Simulation summary

OH* to H* + O* step over Si-terminated tetragonal WSi2(112) pre-covered by O at 14.5 per nm², 1.24 nm² cell
functional: optB88-vdW//rev-vdW-DF2
remark: the same calculation in rev-vdW-DF2 missed its lab check on clean surfaces' barriers; the surface itself rearranges; the layer rearranges into a higher form than its reference, and a lower one may exist; the layer has a lower arrangement that the search missed; the layer rearranges into a lower form than its reference; may include a further rebuilding of the surface
activation barrier relative to the adsorbed reactant: 2.11 eV

amorphous ternary oxide containing indium and zinc in a mole ratio of 2 to 1, In atom (bonded to 5 O; to 6 O without the defect; 2.61 Å from the defect) at an O vacancy holding one H (charge +1; as H on metal; the missing O was bonded to 4 In; nearest metals In at 1.9 Å, In at 2.1 Å, In at 2.4 Å, In at 2.6 Å and In at 3.3 Å)
functional: HSE06 on r2SCAN geometries
remark: such values missed their lab check, which had only other elements; a learned potential made the glass; the sign means little, as η is near 1
quadrupole coupling constant C_Q of ¹¹⁵In: -211 MHz

bare MgO(100) surface, one impact of a neutral 5 eV H atom, incident along the normal, aimed at a point 0.1 Å from the highest Mg atom, on a line that passes 0.10 Å from Mg at the top and 0.09 Å from O 2.1 Å below the top, slab at 0 K
functional: r2SCAN molecular dynamics
remark: not checked against measurements; one trajectory, not a mean
final translational energy E_f of scattered H: 4.37 eV
final-to-initial energy ratio of scattered H: 87.5 %
exit angle of the scattered H from the surface normal: 20 degrees
scattering angle θ of reflected hydrogen (from the direction of incidence): 160 degrees

Si2CN4 (Aea2), Cd on C's site
functional: HSE06
remark: the host's gap may be too narrow
trap level E_t − E_v (+3/+2): 0.91 eV
trap depth E_c − E_t (+3/+2): 4.87 eV
trap level E_t − E_v (+2/+1): 1.30 eV
trap depth E_c − E_t (+2/+1): 4.48 eV
trap level E_t − E_v (+1/0): 1.59 eV
trap depth E_c − E_t (+1/0): 4.20 eV

(110) surface of MgF2, reaction Mg* + 2 F* + PEt3(g) → Mg vacancy + MgF2(PEt3)(g) at a top Mg atom (originally bonded to 5 F), 1.58 nm² cell
functional: ωB97M-V//r2SCAN+rVV10
remark: not checked against measurements
total reaction energy per atom removed: 4.82 eV

rutile (101) TiO2/HfO2 SL, 3 and 1 cation planes in turn, stress-free, space group P21/c, the ideal rutile cell's axes
functional: PBEsol on r2SCAN+rVV10 geometries
remark: this method missed its lab check; the rutile cell can't hold a distortion that may lower it
electronic dielectric constant along a: 6.51
ε^∞_bb: 6.62
electronic (ion-clamped) permittivity along c: 7.56

S at the Σ11 (113)[1-10] symmetric tilt grain boundary in fcc Au, one solute atom per 0.71 nm²
functional: r²SCAN
remark: only its sign was checked against measurements
change in ideal work of separation per segregant atom, Rice-Wang thermodynamic model, segregant remaining at its as-fractured site (negative if embrittling): -1.44 eV
areal change in separation energy caused by the solute, with no solute rearrangement to other sites on the fracture surface: -0.33 J m⁻²

MgSe4Zn3 (P-43m), Bi-for-Mg substitution, an ordered alloy
functional: r2SCAN with HSE06 band edges + a polaron self-interaction correction
remark: spin-orbit coupling matters here, and is left out; the host's gap may be too narrow
trap level E_t − E_v (+1/0): 2.08 eV
trap depth E_c − E_t (+1/0): 0.56 eV

amorphous multicomponent oxide with In, Ga and Zn cations in a mole ratio of 3:2:1, Ga atom (bonded to 4 O at 1.82 to 1.89 Å) (the lower in coupling of 2 such), defect-free, quenched sample 7
functional: LAK on r2SCAN geometries
remark: such values missed their lab check; a learned potential made the glass
⁷¹Ga quadrupolar coupling constant C_Q: 14.1 MHz

gas-phase ion-pair formation e⁻ + InMe(OSiMe3) → InMe⁺ + OSiMe3⁻ + e⁻
functional: CCSD(T)//ωB97X-D3(BJ)
remark: not checked against measurements
thermochemical reaction threshold ΔE(0 K): 7.11 eV

sapphire (Al2O3), Pt-for-Al substitution, charge -3, Pt relaxed off the site
functional: PBEsol (partly with r2SCAN force constants) + T-matrix
remark: not checked against measurements; the defect's scattering is probably a little low; a charged defect's resonance can depend on the cell's size
first (lowest) phonon-scattering resonance frequency, from phase shifts, whether sharp or broad: 2.5 THz

amorphous multicomponent oxide with In, Ga and Zn cations in a mole ratio of 4:1:1, O atom (bonded to 4 In; 3.61 Å from the defect) at an O vacancy holding one H (charge -1; as H on metal; the missing O was bonded to 4 In; nearest metals In at 1.9 Å, In at 1.9 Å, In at 2.2 Å, In at 2.7 Å and In at 3.9 Å)
functional: r²SCAN
remark: not checked against measurements; a learned potential made the glass; it may ionize in a larger cell; metals trap two of the electrons, and in HSE06 such forms are almost never as stable as charge +1; without the cell's charged background, about 0.2 eV higher per unit of positive charge; with the core hole its sign may differ
initial-state ΔBE(O 1s) vs. the O mean in the defect-free film: -0.27 eV
O 1s binding energy shift without final-state effects, relative to the same atom in the absence of the defect: -0.05 eV